Simulation summary

AcPdSi3 [I4mm] by r2SCAN meta-GGA → DOS at the Fermi level 0.23 per eV per atom
Sr5Al2Bi [I4/mcm] by r2SCAN meta-GGA → DOS at the Fermi level 0.41 per eV per atom
Sr3Pd6Sn2 [Im-3m] by r2SCAN meta-GGA → DOS at the Fermi level 0.59 per eV per atom
InZr4Te8 [R-3m] by r2SCAN+rVV10 → DOS at the Fermi level 0.35 per eV per atom
Ti6MoBi2 [P-62m] by r2SCAN meta-GGA → DOS at the Fermi level 0.75 per eV per atom
PaOBr2 [R3m] by r2SCAN+rVV10 → DOS at the Fermi level 0.046 per eV per atom
Ni3SiS4 [C2] by r2SCAN meta-GGA → DOS at the Fermi level 0.21 per eV per atom
Ag3AuZn3 [Cmmm] by r2SCAN meta-GGA → DOS at the Fermi level 0.26 per eV per atom
ZrAgZn17 [R3m] by r2SCAN meta-GGA → DOS at the Fermi level 0.23 per eV per atom
CrCo5Ir6 [Immm] by r2SCAN meta-GGA → DOS at the Fermi level 1.04 per eV per atom
Hf3C2N [P-3m1] by r2SCAN meta-GGA → DOS at the Fermi level 0.15 per eV per atom
YNi2Al2 [P4/nmm] by r2SCAN meta-GGA → DOS at the Fermi level 0.74 per eV per atom
Cr3P [I-4] by r2SCAN meta-GGA → DOS at the Fermi level 0.24 per eV per atom
Y2Pd3Al5 [Ibam] by r2SCAN meta-GGA → DOS at the Fermi level 0.39 per eV per atom
BaMgInSn2 [I-4m2] by r2SCAN meta-GGA → DOS at the Fermi level 0.37 per eV per atom
MnIrGa [Pnma] by r2SCAN meta-GGA → DOS at the Fermi level 0.33 per eV per atom
Sc4SbSe2S [P2/m] by r2SCAN meta-GGA → DOS at the Fermi level 0.50 per eV per atom
La8Rh5Ir [I-4] by r2SCAN meta-GGA → DOS at the Fermi level 0.71 per eV per atom
WCrB [Pnma] by r2SCAN meta-GGA → DOS at the Fermi level 0.59 per eV per atom
La5Bi4Te [Immm] by r2SCAN+rVV10 → DOS at the Fermi level 0.29 per eV per atom
ThRu2 [Fd-3m] by r2SCAN meta-GGA → DOS at the Fermi level 1.06 per eV per atom
MgIr2B2 [I4/mmm] by r2SCAN meta-GGA → DOS at the Fermi level 0.13 per eV per atom
SrPtGaGe2 [I-4m2] by r2SCAN meta-GGA → DOS at the Fermi level 0.24 per eV per atom
HoMo3B7 [Pnma] by r2SCAN meta-GGA → DOS at the Fermi level 0.24 per eV per atom
Mo3Rh4 [Immm] by r2SCAN meta-GGA → DOS at the Fermi level 0.77 per eV per atom
VCrPt14 [P4/mmm] by r2SCAN meta-GGA → DOS at the Fermi level 1.16 per eV per atom
Ba2Tb2Co4O11 [P2] by r2SCAN+U → DOS at the Fermi level 0.081 per eV per atom
YPtGa3 [I4mm] by r2SCAN meta-GGA → DOS at the Fermi level 0.38 per eV per atom
LaRhSn [P-62m] by r2SCAN meta-GGA → DOS at the Fermi level 0.83 per eV per atom
VSnSb [Fddd] by r2SCAN meta-GGA → DOS at the Fermi level 0.43 per eV per atom
Y6BiSe4 [Cmcm] by r2SCAN+rVV10 → DOS at the Fermi level 0.55 per eV per atom
RhSi [P21/c] by r2SCAN meta-GGA → DOS at the Fermi level 0.074 per eV per atom